According to r2SCAN, F transport along the Σ9 (114) symmetric [1-10]-tilt grain boundary in face-centered cubic Ir (remark: this method missed its lab check) has an energy of the segregated solute minus that at its most stable site in bulk Ir of -1.66 eV.